Calculated properties

PtMg$_3$Y$_3$Si$_2$ (space group P$\bar{6}$2m)
functional: DFT (r2SCAN)
field gradient Vzz (Pt): 15.2 ×10²¹ V/m²
field gradient's asymmetry (Pt): 0.00

Pd3Au2B (space group Immm)
functional: DFT (r2SCAN)
field gradient Vzz (Au): -1.51 ×10²¹ V/m²
field gradient's asymmetry (Au): 0.26
quadrupole coupling size (Au): 19.9 MHz
highest NQR line (Au): 10.1 MHz

Ga$_3$OsSc$_4$ (space group P4/mmm)
functional: DFT (r2SCAN)
field gradient Vzz (Os): 10.5 ×10²¹ V/m²
field gradient's asymmetry (Os): 0.00
quadrupole coupling size (Os): 219 MHz
highest NQR line (Os): 109 MHz

HgSrI$_2$ (space group R$\bar{3}$m)
functional: r2SCAN+rVV10
field gradient Vzz (Hg): -1.09 ×10²¹ V/m²
field gradient's asymmetry (Hg): 0.00